Computed values

Compound  Space group  System  Method  Calculated energy band gap [eV]
CdSn2ZnO4  P4mm  at 2 GPa  optB86b-vdW  1.02